Computed values

* α-cristobalite SiO2(101) surface with 4.9 single silanol groups per nm², band of the O-H stretch of OH bonded to Si (one mode per cell) at the reacting site before the step Sn-O-H* + HfCl4 → Sn-O-HfCl3* + HCl (earlier: SnCl4 binds at O-H and loses Cl as HCl, then H2O replaces the grafted group's Cl with OH, releasing HCl (three times)), 1.6 nm² surface cell: r²SCAN+rVV10 average interatomic distance in the bonds that stretch 0.963 Å, longitudinal interatomic force constant (Cartesian IFC) of the bond 49.5 eV/Å²